Simulation summary

At the rVV10 level, VTi3S4Te4 [P3m1] shows a formation energy of -0.94 eV/atom. At the DFT-PBEsol level, RbLiIrCl6 [P-31c] shows a formation energy of -1.15 eV/atom. According to revTPSS, PbTa5C3Ge3 [P3m1] (remark: doubtful: it includes the strain energy of another functional's geometry) has a formation energy of 0.21 eV/atom. According to DFT (LDA), magnesium indium telluride (MgIn2Te4) [Ama2] (remark: doubtful: it includes the strain energy of another functional's geometry) has a formation energy of -0.41 eV/atom. According to DFT-PBEsol, Hf2IrRhFe2Ga2 [P-4m2] has a formation energy of -0.61 eV/atom. At the DFT-PBEsol level, ZnMn2GeO6 [R3] shows a formation energy of -1.68 eV/atom. According to TM, RuCo8 [I4/mmm] (remark: doubtful: it includes the strain energy of another functional's geometry) has a formation energy of 0.09 eV/atom. At the HSE06+D3(BJ) level, C22H32Te4 [P-1] (remark: doubtful: it includes the strain energy of another functional's geometry) shows a formation energy of -0.02 eV/atom. At the r²SCAN-L level, PtAgIr6 [P4/mmm] shows a formation energy of 0.27 eV/atom. According to MS-PBEl, Zr3Fe2Au [P4/mmm] (remark: doubtful: it includes the strain energy of another functional's geometry) has a formation energy of -0.33 eV/atom. According to DFT-PBEsol, Hf3AlN2 [Immm] has a formation energy of -0.98 eV/atom. At the WC level, LaCr2AlO6 [R3] (remark: not the ground state; doubtful: it includes the strain energy of another functional's geometry) shows a formation energy of -2.75 eV/atom.